First-principles data

[rVV10] Ag2BiBr6Na (space group R3) (remark: doubtful: it includes the strain energy of another functional's geometry): formation energy = -1.0 eV/atom
[Stillinger-Weber (force field)] ordered Hg0.25Zn0.75Se (space group R3m): volume = 24 Å³/atom
[PBEsol] CuGeAsS (space group R3m) (remark: without LO-TO splitting): highest zone-center phonon frequency = 364 cm-1
[PBEsol] open-framework Si (Si24) (space group Cmcm), +1% biaxial strain in the (010) plane, other dimensions held: energy relative to the unstrained cell = 2.398 meV/atom, mean in-plane stress, positive in tension = 1.806 GPa